At the r2SCAN+rVV10 level, C12H22N6O10 (P-1) shows a hole eff. mass (3° from c) of 15 m0 and a hole effective mass at 12° from the normal to the bc plane of 34 m0.